According to GGA-PBEsol, a Co atom occupying a Ni lattice site in CNiO3 (space group #167) (1/8 substitution) has a net μ_spin per cell of 1 μ_B and a largest atomic spin magnetic moment of 2.497 μ_B.
At the PBE+D3(BJ) level, a neutral S-on-W antisite in ordered W0.5Mo0.5S0.5Se1.5 (space group #156) (periodic cell with 24 atoms) shows an average nearest-neighbor outward relaxation at the defect site of 0.066 angstrom and a largest atomic shift in the host crystal of 0.135 angstrom.
At the HSE06@PBE level, a 2D form of HfSSe (space group #10) (number of layers: 2) shows an electron affinity (EA) of 4.9 eV.
According to PET-OMat-S (machine-learned potential), ordered In0.875Al0.125N (space group #111) has a G_VRH of 60.86 GPa, a modulus of elasticity (Hill average) of 157.4 GPa, a second-order elastic constant C11 of 176.1 GPa, a second-order elastic constant C12 of 101.7 GPa, a second-order elastic constant C13 of 103.1 GPa and a second-order elastic constant C33 of 172.5 GPa.